Calculated properties

- Ba₂ReO₃N [No. 71]: r²SCAN net magnetization 0.0 Bohr magnetons per atom
- CoGe₂S₄ [No. 5]: r²SCAN maximum local magnetic moment 2.25 Bohr magnetons, saturation magnetisation μ_0M_s 0.00 T, energy gain of the FM state over the most stable alternative spin configuration -24 meV per magnetic atom